According to r2SCAN+rVV10//rev-vdW-DF2, the reaction AlH3(N(CH3)3)* → AlH3* + N(CH3)3* on Al/Sc-terminated Al3Sc(111) precovered with 3.0 (Cp) per nm² (2.03 nm² cell) (remark: the same calculation in rev-vdW-DF2 missed its lab check on clean surfaces' barriers; may include a further rebuilding of the surface; no saddle was found on the path; the clean surface's cell may differ in width) has a shift in the gas-referenced energy maximum of the proposed path relative to the clean surface of 0.27 eV.
At the rev-vdW-DF2 level, dmbd release from adsorbed Ru(dmbd)(CO)3, Ru(dmbd)(CO)3* → Ru(CO)3* + dmbd*, on Ru(10-15) at a CO precoverage of 5.9 nm⁻² (1.69 nm² cell, dmbd: 2,3-dimethylbutadiene) (remark: this method missed its lab check on clean surfaces' barriers; the clean surface was searched harder than the layer; no saddle was found on the path) shows a shift in the gas-referenced energy maximum of the proposed path relative to the clean surface of 1.04 eV.